Calculated properties

(211) Ir₅Ni₂₄ surface [I-43m] by r2SCAN → surface energy per unit area 2.37 J/m^2